| Compound | Symmetry | Method | Average N Bader charge [e] | Average H Bader charge [e] | Average Sn Bader charge [e] | Average C Bader charge [e] | Average Se Bader charge [e] |
|---|---|---|---|---|---|---|---|
| C₁₈H₂₆N₂Se₂Sn | C2, monoclinic | r2SCAN+rVV10 | -1.33 | 0.03 | 1.46 | 0.06 | -0.24 |